{"compound": "bismuth trioxide", "space_group": "No. 164", "method": "BLYP", "C44 [GPa]": 41.11, "polycrystalline Poisson's ratio ν (Hill average)": 0.378, "longitudinal sound speed in the polycrystalline material [km/s]": 4.012, "isotropic aggregate V_S [km/s]": 1.778, "Debye temperature from elastic constants [K]": 233.7, "lab value": "Bi2O3 (α, P21/c): Debye temperature 316 K"}
{"compound": "Cs₃RbK₂BiAs", "space_group": "No. 156", "system": "1/1 superlattice", "method": "PET-OMAD-S (machine-learned potential)", "C44 [GPa]": 5.55, "largest normal-mode wavenumber at the simulation cell's Brillouin-zone center [1/cm]": 126.6, "polycrystalline Poisson's ratio ν (Hill average)": 0.263, "longitudinal sound speed in the polycrystalline material [km/s]": 2.203, "isotropic aggregate V_S [km/s]": 1.249, "Debye temperature from elastic constants [K]": 115.5}
{"compound": "CrRu₂Ga₂", "space_group": "No. 139", "method": "MACE-MPA-0 (machine-learned potential)", "C44 [GPa]": 103.0, "largest normal-mode wavenumber at the simulation cell's Brillouin-zone center [1/cm]": 237.7, "polycrystalline Poisson's ratio ν (Hill average)": 0.310, "longitudinal sound speed in the polycrystalline material [km/s]": 5.580, "isotropic aggregate V_S [km/s]": 2.927, "Debye temperature from elastic constants [K]": 405.6}
{"compound": "CsScTe₂", "space_group": "No. 166", "method": "PET-OMat-S+D3(BJ) (machine-learned potential)", "C44 [GPa]": 22.83, "largest normal-mode wavenumber at the simulation cell's Brillouin-zone center [1/cm]": 234.6, "polycrystalline Poisson's ratio ν (Hill average)": 0.251, "longitudinal sound speed in the polycrystalline material [km/s]": 3.343, "isotropic aggregate V_S [km/s]": 1.929, "Debye temperature from elastic constants [K]": 195.2}
{"compound": "TiNbAl₂", "space_group": "No. 123", "system": "3/3 superlattice", "method": "PET-OMat-S (machine-learned potential)", "C44 [GPa]": 101.8, "polycrystalline Poisson's ratio ν (Hill average)": 0.320, "longitudinal sound speed in the polycrystalline material [km/s]": 6.329, "isotropic aggregate V_S [km/s]": 3.254, "Debye temperature from elastic constants [K]": 425.2}
{"compound": "RbAgCdSe₂", "space_group": "No. 119", "method": "MACE-MPA-0+D3(BJ) (machine-learned potential)", "C44 [GPa]": 10.32, "largest normal-mode wavenumber at the simulation cell's Brillouin-zone center [1/cm]": 147.3, "polycrystalline Poisson's ratio ν (Hill average)": 0.292, "longitudinal sound speed in the polycrystalline material [km/s]": 2.753, "isotropic aggregate V_S [km/s]": 1.493, "Debye temperature from elastic constants [K]": 165.2}
{"compound": "FeRuSi₄", "space_group": "No. 123", "system": "1/1 superlattice", "method": "PET-OMat-S (machine-learned potential)", "C44 [GPa]": 80.72, "polycrystalline Poisson's ratio ν (Hill average)": 0.262, "longitudinal sound speed in the polycrystalline material [km/s]": 7.321, "isotropic aggregate V_S [km/s]": 4.157, "Debye temperature from elastic constants [K]": 576.5}
{"compound": "MgZr₂In", "space_group": "No. 123", "method": "PET-OMAD-S (machine-learned potential)", "C44 [GPa]": 72.76, "polycrystalline Poisson's ratio ν (Hill average)": 0.316, "longitudinal sound speed in the polycrystalline material [km/s]": 4.495, "isotropic aggregate V_S [km/s]": 2.332, "Debye temperature from elastic constants [K]": 281.6}
{"compound": "Pd₂Te", "space_group": "No. 194", "method": "PET-MAD-S 1.6 (machine-learned potential)", "C44 [GPa]": 39.99, "polycrystalline Poisson's ratio ν (Hill average)": 0.421, "longitudinal sound speed in the polycrystalline material [km/s]": 3.779, "isotropic aggregate V_S [km/s]": 1.394, "Debye temperature from elastic constants [K]": 174.4}
{"compound": "TiAlB₄", "space_group": "No. 191", "system": "1/1 superlattice", "method": "PET-MAD-S 1.6 (machine-learned potential)", "C44 [GPa]": 42.97, "polycrystalline Poisson's ratio ν (Hill average)": 0.263}
{"compound": "FrKAg₂Te₂", "space_group": "No. 164", "method": "PET-MAD-S 1.6 (machine-learned potential)", "C44 [GPa]": 10.73, "polycrystalline Poisson's ratio ν (Hill average)": 0.262, "longitudinal sound speed in the polycrystalline material [km/s]": 2.701, "isotropic aggregate V_S [km/s]": 1.534, "Debye temperature from elastic constants [K]": 154.2}
{"compound": "InGaBiAs", "space_group": "No. 115", "system": "2/2 superlattice", "method": "PET-MAD-S 1.6 (machine-learned potential)", "C44 [GPa]": 33.51, "polycrystalline Poisson's ratio ν (Hill average)": 0.278, "longitudinal sound speed in the polycrystalline material [km/s]": 3.502, "isotropic aggregate V_S [km/s]": 1.941, "Debye temperature from elastic constants [K]": 206.9}